Bi1 Sb1 Te3 [P2/m], Ar$_{\mathrm{i}}$ center, alloy with an ordered atomic arrangement / r2SCAN+rVV10 / nearest-neighbour Ar–Te distance, charge state 0: 3.16 Å